{"compound": "In4Ga5Bi", "space_group": "Pmmn", "method": "r2SCAN meta-GGA", "formation energy per atom [eV atom⁻¹]": 0.08}
{"compound": "ZnGe13Si17P", "space_group": "Pm", "method": "r2SCAN meta-GGA", "formation energy per atom [eV atom⁻¹]": 0.02}
{"compound": "MnIr2Al3", "space_group": "P4/mmm", "method": "r2SCAN meta-GGA", "formation energy per atom [eV atom⁻¹]": -0.78}
{"compound": "Tl2MgUSe4", "space_group": "P2/m", "method": "r2SCAN+rVV10", "formation energy per atom [eV atom⁻¹]": -1.12}
{"compound": "TiNi4Cu3", "space_group": "I4/mmm", "method": "r2SCAN meta-GGA", "formation energy per atom [eV atom⁻¹]": -0.14}
{"compound": "PbFe3(P2O7)2", "space_group": "P2_1/c", "method": "r2SCAN+U", "formation energy per atom [eV atom⁻¹]": -2.25}
{"compound": "RbNb3VCl11", "space_group": "Pnma", "method": "r2SCAN+U", "formation energy per atom [eV atom⁻¹]": -1.68}
{"compound": "La2YSb2", "space_group": "P4/mbm", "method": "r2SCAN+rVV10", "formation energy per atom [eV atom⁻¹]": -1.23}
{"compound": "LaAg2As2", "space_group": "I4/mmm", "method": "r2SCAN meta-GGA", "formation energy per atom [eV atom⁻¹]": -0.65}
{"compound": "SrIrAl2", "space_group": "R-3m", "method": "r2SCAN meta-GGA", "formation energy per atom [eV atom⁻¹]": -0.69}
{"compound": "AcAgMgTe3", "space_group": "P2_1/m", "method": "r2SCAN+rVV10", "formation energy per atom [eV atom⁻¹]": -1.15}
{"compound": "LiPbF3", "space_group": "R3c", "method": "r2SCAN meta-GGA", "formation energy per atom [eV atom⁻¹]": -2.79}
{"compound": "CaLaPuO6", "space_group": "P-31c", "method": "r2SCAN meta-GGA", "formation energy per atom [eV atom⁻¹]": -3.02}
{"compound": "Co4Pt5", "space_group": "I4/mmm", "method": "r2SCAN meta-GGA", "formation energy per atom [eV atom⁻¹]": -0.10}
{"compound": "Y2MgZn2", "space_group": "P4/mbm", "method": "r2SCAN meta-GGA", "formation energy per atom [eV atom⁻¹]": -0.34}
{"compound": "C9H20O4S2", "space_group": "P-1", "method": "r2SCAN+rVV10", "formation energy per atom [eV atom⁻¹]": -0.36}
{"compound": "Ba2PuO5", "space_group": "C2/c", "method": "r2SCAN meta-GGA", "formation energy per atom [eV atom⁻¹]": -3.04}
{"compound": "MgZn3Sb3", "space_group": "R-3", "method": "r2SCAN meta-GGA", "formation energy per atom [eV atom⁻¹]": -0.13}
{"compound": "KPtO3", "space_group": "R-3", "method": "r2SCAN meta-GGA", "formation energy per atom [eV atom⁻¹]": -0.94}
{"compound": "La2MgGa6", "space_group": "P-3m1", "method": "r2SCAN meta-GGA", "formation energy per atom [eV atom⁻¹]": -0.58}
{"compound": "Sc3Ir", "space_group": "Pnma", "method": "r2SCAN meta-GGA", "formation energy per atom [eV atom⁻¹]": -0.66}
{"compound": "Rb2PbF6", "space_group": "P-3m1", "method": "r2SCAN meta-GGA", "formation energy per atom [eV atom⁻¹]": -2.64}
{"compound": "Ce2ThS5", "space_group": "Pnma", "method": "r2SCAN meta-GGA", "formation energy per atom [eV atom⁻¹]": -2.40}
{"compound": "BaIn6Bi4", "space_group": "P-6m2", "method": "r2SCAN+rVV10", "formation energy per atom [eV atom⁻¹]": -0.15}